Compound; Symmetry; Theory; Result
CsYCdSe3; #63; r2SCAN + SOC; "valence spin splitting 0.00 meV; valence spin splitting coefficient α 0.00 eV Å; conduction spin splitting 0.00 meV; conduction spin splitting coefficient α 0.00 eV Å"
K2SnO2; P212121; r2SCAN + SOC; "valence spin splitting 0.00 meV; valence spin splitting coefficient α 0.06 eV Å; conduction spin splitting 9 meV; conduction spin splitting coefficient α 0.10 eV Å"
K2Mg3H8; C2/m; r2SCAN + SOC; "valence spin splitting 0.00 meV; valence spin splitting coefficient α 0.00 eV Å; conduction spin splitting 0.00 meV; conduction spin splitting coefficient α 0.00 eV Å"
KTlAl2Cl8; #148; r2SCAN + SOC; "valence spin splitting 0.00 meV; valence spin splitting coefficient α 0.00 eV Å; conduction spin splitting 0.00 meV; conduction spin splitting coefficient α 0.00 eV Å"
C18H22N2O6; #5; r2SCAN + SOC; "valence spin splitting 0.00 meV; conduction spin splitting 0.00 meV"
C4H9CdCl3N2O; #14; r2SCAN + SOC; "valence spin splitting 0.00 meV; valence spin splitting coefficient α 0.00 eV Å; conduction spin splitting 0.00 meV; conduction spin splitting coefficient α 0.00 eV Å"
Li4SnSb2; R-3m; r2SCAN + SOC; "valence spin splitting 0.00 meV; valence spin splitting coefficient α 0.00 eV Å; conduction spin splitting 0.00 meV; conduction spin splitting coefficient α 0.00 eV Å"
SrTcO4I; #12; r2SCAN + SOC; "valence spin splitting 0.00 meV; valence spin splitting coefficient α 0.00 eV Å; conduction spin splitting 0.00 meV; conduction spin splitting coefficient α 0.00 eV Å"
Ag8TiSe6; #31; r2SCAN + SOC; "valence spin splitting 0.00 meV; valence spin splitting coefficient α 0.16 eV Å; conduction spin splitting 0.00 meV; conduction spin splitting coefficient α 0.15 eV Å"
TlCd2F5; #63; r2SCAN + SOC; "valence spin splitting 0.00 meV; valence spin splitting coefficient α 0.00 eV Å; conduction spin splitting 0.00 meV; conduction spin splitting coefficient α 0.00 eV Å"
Ca4ZrTi3Ge4O20; P-1; r2SCAN + SOC; "valence spin splitting 0.00 meV; valence spin splitting coefficient α 0.00 eV Å; conduction spin splitting 0.00 meV; conduction spin splitting coefficient α 0.00 eV Å"
LaGa(PO4)2; #147; r2SCAN + SOC; "valence spin splitting 0.00 meV; valence spin splitting coefficient α 0.00 eV Å; conduction spin splitting 0.00 meV; conduction spin splitting coefficient α 0.00 eV Å"
ZnSnO3; Pnma; r2SCAN + SOC; "valence spin splitting 0.00 meV; valence spin splitting coefficient α 0.00 eV Å; conduction spin splitting 0.00 meV; conduction spin splitting coefficient α 0.00 eV Å"
C12H14Cl2N2OS; #2; r2SCAN + SOC; "valence spin splitting 0.00 meV; valence spin splitting coefficient α 0.00 eV Å; conduction spin splitting 0.00 meV; conduction spin splitting coefficient α 0.00 eV Å"
Ag2Mg3Br8; #12; r2SCAN + SOC; "valence spin splitting 0.00 meV; valence spin splitting coefficient α 0.00 eV Å; conduction spin splitting 0.00 meV; conduction spin splitting coefficient α 0.00 eV Å"
ScSe2; #12; r2SCAN + SOC; "valence spin splitting 0.00 meV; valence spin splitting coefficient α 0.00 eV Å; conduction spin splitting 0.00 meV; conduction spin splitting coefficient α 0.00 eV Å"
cesium hypophosphite (CsH2PO2); #62; r2SCAN + SOC; "valence spin splitting 0.00 meV; valence spin splitting coefficient α 0.00 eV Å; conduction spin splitting 0.00 meV; conduction spin splitting coefficient α 0.00 eV Å"
Mg2OSe; #59; r2SCAN + SOC; "valence spin splitting 0.00 meV; valence spin splitting coefficient α 0.00 eV Å; conduction spin splitting 0.00 meV; conduction spin splitting coefficient α 0.00 eV Å"
silicon monotelluride (SiTe); #5; r2SCAN + SOC; "valence spin splitting 0.00 meV; conduction spin splitting 68 meV"
C12H10O2PbS2; P21/c; r2SCAN + SOC; "valence spin splitting 0.00 meV; valence spin splitting coefficient α 0.00 eV Å; conduction spin splitting 0.00 meV; conduction spin splitting coefficient α 0.00 eV Å"
BaSn(AsO4)2; #147; r2SCAN + SOC; "valence spin splitting 0.00 meV; valence spin splitting coefficient α 0.00 eV Å; conduction spin splitting 0.00 meV; conduction spin splitting coefficient α 0.00 eV Å"
FrNa2F3; #139; r2SCAN + SOC; "valence spin splitting 0.00 meV; valence spin splitting coefficient α 0.00 eV Å; conduction spin splitting 0.00 meV; conduction spin splitting coefficient α 0.00 eV Å"
K4SrCl6; #167; r2SCAN + SOC; "valence spin splitting 0.00 meV; valence spin splitting coefficient α 0.00 eV Å; conduction spin splitting 0.00 meV; conduction spin splitting coefficient α 0.00 eV Å"
rhombohedral calcium uranate; -; r2SCAN + SOC; "valence spin splitting 0.00 meV; valence spin splitting coefficient α 0.00 eV Å; conduction spin splitting 0.00 meV; conduction spin splitting coefficient α 0.00 eV Å"